DFT results

wurtzite GaN, defect pair of lithium at the gallium position and the nitrogen vacancy (LiGa–VN), in the q = -1 charge state | r²SCAN (remark: the vacancy's electrons may be shared out unevenly) | mean Bader charge per atom for 3 N atoms lying 2.4 Å from the defect center -1.67 e | Bader charge of one Ga atom 2.4 Å from the defect center 1.19 e | mean Bader charge per atom for 2 Ga atoms lying 2.5 Å from the defect center 1.19 e | mean Bader charge per atom for 5 Ga atoms lying 3.3 Å from the defect center 1.61 e | mean Bader charge per atom for 5 N atoms lying 3.3 Å from the defect center -1.60 e | mean Bader charge per atom for 3 Ga atoms lying 3.9 Å from the defect center 1.60 e
hydroxylated m-HfO2(001) at a bridging OH coverage of 7.6 nm⁻², N atom (in C3H8HfN; bonded to 2 C and Hf) of the adsorbed product of the step O-H* + (O)2Hf(NEtMe)2* → (O)3Hf(NEtMe)* + HNEtMe (earlier: Hf(NEtMe)4 binds at O-H and loses NEtMe as HNEtMe, then the grafted group loses NEtMe as HNEtMe to another O-H), θ = 0.95 nm⁻² | r²SCAN on r²SCAN+rVV10 geometries (remark: the product may have lower forms) | Q_Bader of N (ground state) -1.33 e | atoms-in-molecules (AIM) charge on N with the core vacancy present and its charge counted -1.21 e | screening electrons gained by the adsorbate with the core hole (Bader count, which overstates charge transfer) 0.24
F-terminated Si(100)-(2×1) (one F per dimer atom), N atom (in C2H6N; bonded to 2 C, and to Si of the surface) of reacted Ti(NMe2)4 (split into C6H18FN3Ti (with F from the slab, with no bond to the surface) and C2H6N (on Si)), θ = 0.85 nm⁻² | r²SCAN on r²SCAN+rVV10 geometries (remark: other products may be lower) | Q_Bader of N (ground state) -1.56 e | atoms-in-molecules (AIM) charge on N with the core vacancy present and its charge counted -1.35 e | screening electrons gained by the adsorbate with the core hole (Bader count, which overstates charge transfer) 0.24
one additional N atom incorporated in an amorphous W36Si14N50 matrix, in one cell, at the highest saddle of the easiest endless path, with nearby atoms W 1.86, W 1.99, W 2.10, W 2.23 Å away | r²SCAN (remark: a learned potential made the glass) | N Bader charge -1.42 e | estimated nitrogen partial volume v_N 15.2 Å3 | Δr_max over all host atoms (found for W) 0.48 Å